Simulation summary

DFT-r2SCAN run on grain-boundary Si in fcc Cu (Σ9 asymmetric tilt, planes (111)/(-1-15), axis [1-10]), one impurity atom per 1.00 nm² (remark: not checked against measurements) finished: free-surface segregation energy from a substitutional site in bulk Cu (negative if bound) (solute at its most stable site on either fracture surface) = -0.43 eV